WPt₂Co in Cmcm, no. 63
functional: HSE06
average DOS within approximately ±0.2 eV of the Fermi level: 0.411 states/eV per atom
electron spin polarization in an energy window around EF: -4.26 %
maximum spin magnetic moment on a single atom: 2.300 Bohr magnetons

TiTaIrNi₅ in Pmm2, no. 25, (010) biaxial strain, ε = -1.5%
functional: PBEsol
remark: doubtful: the average over energy may be far from the value at the Fermi level itself, and can even change the other way
average DOS within approximately ±0.2 eV of the Fermi level: 0.350 states/eV per atom